Computed values

Al$_{6}$AsN$_{5}$ in P31m, trigonal
functional: LAK
remark: doubtful: it includes the strain energy of another functional's geometry
mixing energy relative to AlN and AlAs in the P63mc structure: 202.9 meV atom⁻¹